Calculated properties

At the transition-state theory on r²SCAN+rVV10 (no better than guessing on published processes) level, the initial uptake of Mo(CO)6 with no inhibitor on TiN(111), with a full layer of NH in the places of the next N versus amorphous SiO2 with 4.1 OH per nm² (precursor at 10 Pa) (remark: this method missed its lab check on sticking probabilities; first steps on ideal surfaces, not a film's selectivity; one patch of a glass that a learned potential made; the slab has a lower form; this approach missed its lab check on selectivity; uptake on NH-covered TiN may be too low) shows an uptake rate ratio, NH-covered TiN versus SiO₂ (log10), at 150 °C of -3.7, an uptake rate ratio, NH-covered TiN versus SiO₂ (log10), at 250 °C of -2.7 and an uptake rate ratio, NH-covered TiN versus SiO₂ (log10), at 350 °C of -2.0.